compound & case & method & remark & quadrupole coupling C_Q of ¹⁷O [MHz] & field-gradient asymmetry η \\
\hline
amorphous InGaZnO4 of low density (5.24 g/cm³) & O atom (neighbours Ga at 1.85 Å (which has 4 O), Zn at 1.94 Å (4 O), In at 2.15 Å (4 O); 2.47 Å from the defect) at an O vacancy (charge +2; the missing O was bonded to 1 In, 1 Ga and 1 Zn; nearest metals In at 2.3 Å, Zn at 2.4 Å, Ga at 2.8 Å, In at 3.1 Å and Ga at 3.4 Å) & r2SCAN & such values missed their lab check; a learned potential made the glass & 4.79 & 0.61 \\